Computed values

[LAK on r²SCAN geometries] amorphous InGaZnO_x (In/Ga/Zn molar ratio 2/3/1), O atom (bonded to 1 Ga and 2 Zn; 3.57 Å from the defect) at an O vacancy holding one H (charge -1; as H on metal; the missing O was bonded to 2 In and 1 Ga; nearest metals In at 1.6 Å, Ga at 2.4 Å, In at 2.4 Å, Ga at 2.8 Å and Zn at 3.1 Å) (remark: such values missed their lab check; a learned potential made the glass; metals trap two of the electrons, and in HSE06 such forms are almost never as stable as charge +1): NQCC C_Q for ¹⁷O = 4.26 MHz
[r²SCAN with semicore states] a-In-Ga-O (cation ratio In:Ga = 3:1), O atom (bonded to 3 In at 2.11 to 2.17 Å), defect-free, quenched sample 6 (remark: such values missed their lab check; a learned potential made the glass): NQCC C_Q for ¹⁷O = 4.44 MHz
[LAK on r²SCAN geometries] amorphous InGaZnO_x (In/Ga/Zn molar ratio 3/1/2), O atom (bonded to 2 In and 2 Zn; 3.78 Å from the defect) at an O vacancy with one H 2.1 Å away (charge -1; as H on metal; the missing O was bonded to 3 In; the metals nearest to the vacant site are In at 1.8 Å, In at 2.1 Å, In at 2.5 Å, In at 3.7 Å and In at 3.7 Å) (remark: such values missed their lab check; a learned potential made the glass; the structure isn't a minimum in HSE06; it may ionize in a larger cell; metals trap two of the electrons, and in HSE06 such forms are almost never as stable as charge +1): NQCC C_Q for ¹⁷O = 2.06 MHz
[HSE06 on r²SCAN geometries] a-Ga-Zn-O (cation ratio Ga:Zn = 5:1), O atom (of a hydroxyl; neighbours Ga at 1.88 Å (which has 5 O), Ga at 2.09 Å (5 O); H at 0.990 Å; 0.99 Å from the defect) at interstitial H (charge -1; as a hydroxyl; nearest metals Zn at 2.3 Å, Ga at 2.3 Å, Ga at 2.4 Å, Ga at 2.7 Å and Ga at 3.0 Å) (remark: such values missed their lab check; a learned potential made the glass; metals trap two of the electrons; includes a lasting rearrangement of the glass; the sign means little, as η is near 1): NQCC C_Q for ¹⁷O = -5.49 MHz, EFG asymmetry parameter η = 0.98
[LAK on r²SCAN geometries] amorphous In-Zn oxide (In:Zn = 2:1), O atom (bonded to 3 In; 3.70 Å from the defect) at an O vacancy holding two H (charge +2; as one H on metal and a hydroxyl; the missing O was bonded to 4 In; nearest metals In at 2.1 Å, In at 2.3 Å, In at 2.3 Å, In at 2.7 Å and Zn at 3.7 Å) (remark: such values missed their lab check; a learned potential made the glass): NQCC C_Q for ¹⁷O = 5.09 MHz
[LAK on r²SCAN geometries] a-In-Ga-O (cation ratio In:Ga = 1:5), O atom (bonded to 3 Ga; 3.53 Å from the defect) at interstitial H (charge -1; as H on metal; nearest metals Ga at 1.5 Å, Ga at 2.7 Å, Ga at 2.8 Å, Ga at 2.9 Å and Ga at 3.1 Å) (remark: such values missed their lab check; a learned potential made the glass; usually not the lowest form at this charge): NQCC C_Q for ¹⁷O = 4.74 MHz
[r2SCAN meta-GGA] amorphous InGaZnO_x (In/Ga/Zn molar ratio 3/1/1), O atom (bonded to 1 In, 1 Ga and 1 Zn; 2.64 Å from the defect) at an O vacancy (charge 0; the missing O was bonded to 1 In and 2 Ga; nearest metals In at 1.5 Å, Ga at 1.6 Å, Ga at 2.4 Å, Zn at 2.7 Å and In at 3.4 Å) (remark: such values missed their lab check; a learned potential made the glass; the sign means little, as η is near 1): NQCC C_Q for ¹⁷O = -3.66 MHz, EFG asymmetry parameter η = 0.96
[LAK on r²SCAN geometries] amorphous Ga-Zn oxide (Ga:Zn = 2:1), O atom (bonded to 3 Ga; 3.24 Å from the defect) at an O vacancy holding one H (charge -1; as H on metal; the missing O was bonded to 2 Ga and 2 Zn; nearest metals Ga at 1.6 Å, Ga at 2.1 Å, Zn at 2.4 Å, Zn at 3.3 Å and Zn at 3.4 Å) (remark: such values missed their lab check; a learned potential made the glass; metals trap two of the electrons; includes a lasting rearrangement of the glass): NQCC C_Q for ¹⁷O = 5.98 MHz
[r²SCAN with semicore states] amorphous InGaZnO_x (In/Ga/Zn molar ratio 1/4/1), O atom (bonded to 1 In and 3 Ga at 1.93 to 2.25 Å), defect-free, quenched sample 5 (remark: such values missed their lab check; a learned potential made the glass): NQCC C_Q for ¹⁷O = 3.47 MHz
[r2SCAN meta-GGA] amorphous InGaZnO_x (In/Ga/Zn molar ratio 1/3/6), O atom (bonded to 1 Ga and 2 Zn; 3.38 Å from the defect) at interstitial H (charge -1; as H on metal; nearest metals Zn at 1.7 Å, Zn at 1.7 Å, Ga at 2.9 Å, Zn at 3.1 Å and Ga at 3.4 Å) (remark: such values missed their lab check; a learned potential made the glass; usually not the lowest form at this charge): NQCC C_Q for ¹⁷O = 4.85 MHz, EFG asymmetry parameter η = 0.77
[LAK on r²SCAN geometries] amorphous InGaZnO_x (In/Ga/Zn molar ratio 3/2/1), O atom (bonded to 3 In and 1 Zn; 3.25 Å from the defect) at interstitial H (charge +1; as a hydroxyl; nearest metals Ga at 2.4 Å, Zn at 2.7 Å, In at 2.7 Å, Ga at 2.8 Å and In at 3.2 Å) (remark: such values missed their lab check; a learned potential made the glass; the sign means little, as η is near 1): NQCC C_Q for ¹⁷O = -2.32 MHz
[r2SCAN meta-GGA] a-In-Zn-O (cation ratio In:Zn = 1:5), O atom (bonded to 1 In and 3 Zn; 3.10 Å from the defect) at an O vacancy holding two H (charge 0; as two H on metals; the missing O was bonded to 2 In and 2 Zn; nearest metals Zn at 2.1 Å, Zn at 2.1 Å, In at 2.2 Å, In at 2.8 Å and Zn at 3.2 Å) (remark: such values missed their lab check; a learned potential made the glass): NQCC C_Q for ¹⁷O = 2.12 MHz, EFG asymmetry parameter η = 0.12
[LAK on r²SCAN geometries] a-Ga-Zn-O (cation ratio Ga:Zn = 1:1), O atom (bonded to 2 Ga and 1 Zn at 1.80 to 1.96 Å), defect-free, quenched sample 8 (remark: such values missed their lab check; a learned potential made the glass): NQCC C_Q for ¹⁷O = 3.40 MHz
[HSE06 on r²SCAN geometries] amorphous InGaZnO_x (In/Ga/Zn molar ratio 5/1/6), O atom (bonded to 1 In and 3 Zn; 2.98 Å from the defect) at interstitial H (charge +1; as a hydroxyl; nearest metals Zn at 2.4 Å, In at 2.5 Å, In at 2.6 Å, In at 2.7 Å and In at 3.0 Å) (remark: such values missed their lab check; a learned potential made the glass; the structure isn't a minimum in HSE06): NQCC C_Q for ¹⁷O = -1.24 MHz
[r²SCAN with semicore states] a-In-Zn-O (cation ratio In:Zn = 5:1), O atom (bonded to 3 In at 2.05 to 2.06 Å), defect-free, quenched sample 5 (remark: such values missed their lab check; a learned potential made the glass): NQCC C_Q for ¹⁷O = 5.28 MHz
[LAK on r²SCAN geometries] In2O3 (amorphous), O atom (bonded to 4 In at 2.10 to 2.46 Å), defect-free, quenched sample 7 (remark: such values missed their lab check; a learned potential made the glass): NQCC C_Q for ¹⁷O = -2.53 MHz
[r²SCAN with semicore states] amorphous Ga2O3, O atom (bonded to 3 Ga at 1.80 to 1.99 Å), defect-free, quenched sample 5 (remark: such values missed their lab check; a learned potential made the glass): NQCC C_Q for ¹⁷O = 3.33 MHz
[HSE06 on r²SCAN geometries] a-InGaZnO4 (cooling rate 3 K/ps), O atom (bonded to 2 In, 1 Ga and 1 Zn; 3.48 Å from the defect) at an O vacancy with one H 4.4 Å away (charge +1; as H on metal; the missing O was bonded to 2 Ga and 1 Zn; the metals nearest to the vacant site are Ga at 1.8 Å, Ga at 2.0 Å, Zn at 2.7 Å, Zn at 2.9 Å and Zn at 3.2 Å) (remark: such values missed their lab check; a learned potential made the glass; the sign means little, as η is near 1): NQCC C_Q for ¹⁷O = 2.27 MHz
[LAK on r²SCAN geometries] a-In-Zn-O (cation ratio In:Zn = 1:2), O atom (bonded to 2 In and 2 Zn; 3.80 Å from the defect) at interstitial H (charge -1; as a hydroxyl; nearest metals Zn at 2.2 Å, Zn at 2.4 Å, Zn at 2.5 Å, In at 2.7 Å and In at 2.7 Å) (remark: such values missed their lab check; a learned potential made the glass; metals trap two of the electrons, and in HSE06 such forms are almost never as stable as charge +1; includes a lasting rearrangement of the glass): NQCC C_Q for ¹⁷O = 1.34 MHz
[LAK on r²SCAN geometries] a-In-Zn-O (cation ratio In:Zn = 1:1), O atom (bonded to 1 In and 2 Zn at 1.86 to 2.07 Å), defect-free, quenched sample 7 (remark: such values missed their lab check; a learned potential made the glass): NQCC C_Q for ¹⁷O = 4.75 MHz
[HSE06 on r²SCAN geometries] a-In-Ga-O (cation ratio In:Ga = 1:2), O atom (bonded to 1 In and 2 Ga; 3.33 Å from the defect) at an O vacancy (charge 0; the missing O was bonded to 2 In and 1 Ga; nearest metals In at 1.8 Å, Ga at 1.8 Å, In at 2.5 Å, Ga at 3.6 Å and Ga at 3.6 Å) (remark: such values missed their lab check; a learned potential made the glass): NQCC C_Q for ¹⁷O = 5.31 MHz
[r2SCAN meta-GGA] amorphous InGaZnO_x (In/Ga/Zn molar ratio 2/1/3), O atom (bonded to 1 In and 2 Ga; 2.53 Å from the defect) at an O vacancy holding two H (charge 0; as two H on metals; the missing O was bonded to 3 In and 1 Zn; nearest metals In at 2.0 Å, In at 2.1 Å, Zn at 2.5 Å, In at 2.6 Å and Zn at 3.2 Å) (remark: such values missed their lab check; a learned potential made the glass): NQCC C_Q for ¹⁷O = 6.12 MHz, EFG asymmetry parameter η = 0.23
[HSE06 on r²SCAN geometries] amorphous InGaZnO_x (In/Ga/Zn molar ratio 1/3/2), O atom (bonded to 2 Ga and 1 Zn; 3.92 Å from the defect) at interstitial H (charge -1; as H on metal; nearest metals Zn at 1.7 Å, Zn at 1.7 Å, Ga at 2.6 Å, Ga at 3.0 Å and Zn at 3.6 Å) (remark: such values missed their lab check; a learned potential made the glass; usually not the lowest form at this charge): NQCC C_Q for ¹⁷O = 5.62 MHz
[HSE06 on r²SCAN geometries] amorphous InGaZnO_x (In/Ga/Zn molar ratio 1/1/2), O atom (bonded to 1 In, 1 Ga and 1 Zn; 3.49 Å from the defect) at interstitial H (charge -1; as a hydroxyl; nearest metals Zn at 2.5 Å, Zn at 2.6 Å, Ga at 2.7 Å, In at 2.9 Å and Zn at 3.0 Å) (remark: such values missed their lab check; a learned potential made the glass; metals trap two of the electrons, and in HSE06 such forms are almost never as stable as charge +1; includes a lasting rearrangement of the glass): NQCC C_Q for ¹⁷O = 5.00 MHz